Computed values

Task: estimate the HSE06 result for alpha-Sm (R-3m) (remark: in its own antiferromagnetic order; 4f moments left out).
Answer: magnetization M 0.00 μ_B/atom

Q: What does revTPSS give for Ti3GeC2 MAX phase?
A: The magnetization M is 0.00 μ_B/atom.